Calculated properties

* Be$_{2}$HCl$_{3}$ [No. 63]: HSE06 hybrid DFT calculated smallest direct gap 7.19 eV
* Ag$_{2}$V$_{2}$F$_{15}$ [No. 12]: r2SCAN+U D$_{calc}$ 3.25 g/cm3
* Rb2NaAgTe2 [Pccm]: DFT (PBE) formation enthalpy -0.81 eV per atom
* Ca$_{2}$CrCl$_{6}$ [No. 2]: r2SCAN+rVV10 formation enthalpy -2.32 eV per atom